DFT results

Al3 As2 Ga1 Sb2 in Cmm2, (001) plane strained biaxially by +3.6%, remaining dimensions unchanged; PBE (remark: doubtful); effective mass of electrons: 0.04 mₑ
cuprite red copper oxide, (110) biaxial strain, ε = -1.2%; rigid-ion Morse (force field); lowest optical-branch frequency at the BZ center (negative for an imaginary mode): -45.05 cm⁻¹
Cu2 K1 Nb1 Se4 in Ama2; PW91 (remark: doubtful); effective mass of electrons: 1.48 mₑ
Hf4 Si6 Ta5 V1 in P3; PET-OMAD-S (machine-learned potential); volume: 16.3 Å3/atom